First-principles data

formula & symmetry & method & result \\
\hline
Ge2 Pd3 & Cmcm & r2SCAN & 4d orbital population per Pd atom (occupied states) 9.3; DOS-weighted average of E − E$_F$ over occupied Pd 4d states -3.57 eV; 4s orbital population per Ge atom (occupied states) 1.5; DOS-weighted average of E − E$_F$ over occupied Ge 4s states -9.09 eV; 4p orbital population per Ge atom (occupied states) 2.6; DOS-weighted average of E − E$_F$ over occupied Ge 4p states -3.95 eV \\
O6 Ra2 Sr1 U1 & P2$_1$/c & r2SCAN & principal component of the electric field gradient at the uranium site -7.04 ×10²¹ V/m²; η of the EFG at U 0.92 \\
Rh1 Te6 Ti3 & R-3 & r2SCAN & CIE L* 71; colour parameter a* 3; b* (CIELAB color) 2; CIELAB chroma C* 3 \\
Ga3 Pd2 Sr4 & C2/m & r2SCAN & PDOS(E$_F$) of strontium 4d orbitals per eV per atom of Sr 0.45; PDOS(E$_F$) of palladium 4d orbitals per eV per atom of Pd 0.17; PDOS(E$_F$) of gallium 4s orbitals per eV per atom of Ga 0.034; PDOS(E$_F$) of gallium 4p orbitals per eV per atom of Ga 0.50 \\
Ba2 Ca1 F8 & C2/m & r2SCAN & average net Bader charge per Ba atom 1.74 e; average net Bader charge per Ca atom 1.70 e; average net Bader charge per F atom -0.65 e \\
B4 Li6 O12 Zn3 & P-1 & r2SCAN & B–O nearest-neighbor distance 1.37 Å; Li–O nearest-neighbor distance 1.88 Å; Zn–O nearest-neighbor distance 1.92 Å \\
As2 Ca1 Ni1 Rh1 & P4/nmm & r2SCAN & average Bader volume of Ca 12.9 Å3; average Bader volume of Ni 13.7 Å3; average Bader volume of Rh 18.6 Å3; average Bader volume of As 19.4 Å3 \\
C$_6$H$_{13}$NO$_4$ & P2/c & r²SCAN+rVV10 & average net Bader charge per C atom 0.73 e; average net Bader charge per H atom 0.13 e; average net Bader charge per O atom -1.26 e; average net Bader charge per N atom -1.06 e \\